Within a mean-field microkinetic model on rev-vdW-DF2 (worse than guessing on published processes), thermal ALD of Ir on Ir(100) from Ir(hfac)(CO)2, then O2 (doses: 10 Pa for 2 s then 100 Pa for 10 s, with 5 s purges, hfac: hexafluoroacetylacetonate) (remark: this model missed its lab check; the model has no sink for the precursor's carbon, so any that stays limits growth; no growth of Ir, with solid IrO2 favoured; that may be false, as this functional puts deposition too far uphill) is found to have a net Ir growth per cycle (100 °C) of 0.00 atoms/nm², a net Ir growth per cycle (200 °C) of 0.00 atoms/nm² and a net Ir growth per cycle (300 °C) of -0.015 atoms/nm².